According to PBEsol, a neutral La vacancy (V(La)) in CaLaPt4Sn2 in P-6m2, No. 187 (supercell of 32 atoms) has a density of states within about 0.4 eV of the Fermi energy of 0.478 states/eV per atom.

At the LDA level, a neutral Pt vacancy (V(Pt)) in Ca2PtAl3 in P63/mmc, No. 194 (supercell of 36 atoms) shows a density of states within about 0.4 eV of the Fermi energy of 0.429 states/eV per atom.

According to rVV10, a substitutional P impurity at the Te site (P(Te)) in UAsTe in P4/nmm, No. 129 (substituted fraction x = 1/8) has a density of states within about 0.4 eV of the Fermi energy of 1.577 states/eV per atom, a spin polarization P close to the Fermi level of 79.34 %, a net spin magnetisation per cell of 17.83 Bohr magnetons and a highest spin magnetic moment among all atomic sites of 2.098 Bohr magnetons.

At the r2SCAN+rVV10 level, a substitutional Au impurity at the Ni site (Au(Ni)) in Rh3NiZn4 in P4/mmm, No. 123 (substituted fraction x = 1/4) shows a density of states within about 0.4 eV of the Fermi energy of 0.502 states/eV per atom.

At the r2SCAN level, Co2Cu5 in R-3m, No. 166 shows a density of states within about 0.4 eV of the Fermi energy of 0.446 states/eV per atom, a spin polarization P close to the Fermi level of -37.75 % and a highest spin magnetic moment among all atomic sites of 1.892 Bohr magnetons.

According to HSE06+D3(BJ), Sn substituting for Ta in 2H-TaS2 in P63/mmc (1 in 8) (remark: doubtful: the cells may differ in a second way, such as a distortion that only some of them made, so their differences needn't come from the stated change) has a density of states within about 0.4 eV of the Fermi energy of 0.313 states/eV per atom.

At the HSE03 level, a neutral Mg vacancy (V(Mg)) in MgRh3B in Amm2, No. 38 (supercell of 30 atoms) shows a density of states within about 0.4 eV of the Fermi energy of 0.582 states/eV per atom.

At the PBEsol level, ordered Nb2Se1.5S1.5 in Pm, No. 6 shows a density of states within about 0.4 eV of the Fermi energy of 0.458 states/eV per atom, a VRH shear modulus G of 50.95 GPa, a Young's modulus (Voigt–Reuss–Hill average) of 129.1 GPa, a Hill-averaged Poisson ratio of 0.267, a polycrystalline longitudinal sound velocity of 5.029 km/s and a polycrystalline transverse sound velocity of 2.835 km/s.